DFT results

InMnSrCl5 (C2/c) | r2SCAN + SOC | magnetocrystalline anisotropy coefficient 0.015 MJ/m³ | magnetic anisotropy energy (MAE) 0.023 meV per magnetic atom